## HfZrO₄ (space group P1̄), substitutional W on the Zr site, an ordered alloy
r2SCAN results
remark: this charge state isn't settled
d_NN(W–O) at q = -3: 2.05 Å
W off-site displacement, q = -3: 0.63 Å